First-principles data

r²SCAN+D3(BJ) run on monoclinic ordered MoSe1.75Te0.25 [Cm], uniaxially strained by +2% along [001] finished: longest Te bond length in the first coordination shell = 2.716 Å, mean lateral strain ε_lat = -0.390 %
r²SCAN+D3(BJ) run on monoclinic ordered Sb2S1.5Te1.5 [C2/m], +2% (001) biaxial strain finished: longest Te bond length in the first coordination shell = 3.113 Å, lattice strain Δd/d0 of the (001) planes = -1.167 %
PBE+D3(BJ) run on monoclinic VPtTe4 [P2/m], +3% (100) biaxial strain finished: longest Te bond length in the first coordination shell = 2.748 Å, lattice strain Δd/d0 of the (100) planes = -3.384 %
PBE run on monoclinic Ge3Sc2Se3Te3 [C2/m], under 0.5 GPa pressure finished: longest Te bond length in the first coordination shell = 3.025 Å, volume change = -1.017 %
r²SCAN+D3(BJ) run on WMo3S6Te2 [Imm2], -3% biaxial strain in the (010) plane finished: longest Te bond length in the first coordination shell = 2.701 Å, lattice strain Δd/d0 of the (010) planes = 1.292 %
r²SCAN+D3(BJ) run on WMo3SeTe7 [Pm], +0.8% biaxial strain in the (001) plane finished: longest Te bond length in the first coordination shell = 2.829 Å, lattice strain Δd/d0 of the (001) planes = -1.264 %
PBEsol run on SnPtTe4 [P2/m], -2.4% uniaxial strain along [010] finished: longest Te bond length in the first coordination shell = 2.975 Å, mean lateral strain ε_lat = 0.932 %
PBE+D3(BJ) run on orthorhombic P2Te3 [Pnma] finished: longest Te bond length in the first coordination shell = 3.047 Å